First-principles data

compound & case & method & remark & core-level W 4f7/2 binding energy (from the Fermi level, calibrated to one measured line) [eV] & core-level W 4f7/2 binding-energy shift (relative to the substrate's own line) [eV] \\
\hline
clean (110) surface of tungsten & surface W atom (bonded to 10 W, and to O of the adsorbate; level with the adsorbate-free surface's top heavy atom) beside the adsorbed product of the step MoO2Cl2 → MoO2Cl* + Cl*, coverage = 0.88/nm2 & PBEsol ΔSCF on r2SCAN+rVV10 geometries & its lab check passed, but had no case like this; the product may have lower forms & 31.22 & -0.17 \\